Calculated properties

PET-MAD-S 1.6 (machine-learned potential) gives WTe2CrO12 [Pmm2, orthorhombic] (remark: doubtful: the cell and its end members may not have kept one structure) a mixing enthalpy with respect to Pmm2 W3CrO12 and Pmm2 Te3CrO12 of -21.31 meV atom⁻¹.